DFT results

| Crystal | Symmetry | Case | Method | Result |
|---|---|---|---|---|
| H3CO–Si–O–Si–OH dimers | - | - | VASP (PBE, half hole) | O 1s CLS 0.44 eV; 2p core-level shift (CLS) of the right-hand silicon atom 1.59 eV |
| YRhIn | P-62m | - | r2SCAN | mean atomic volume 21.1 A^3/atom |
| Cd₂ZnS₃ | Cmc2₁, #36 | Hᵢ center | the study of a defect (r2SCAN+rVV10, against HSE06's band edges) | defect formation energy at mid-gap under the most favorable growth conditions 1.58 eV |
| NaNi3O6 | C2/m | - | r2SCAN | mass density 4.27 g/cm3; ΔE vs. competing phases -14 meV per atom; cohesive energy Ec 4.39 eV atom⁻¹ |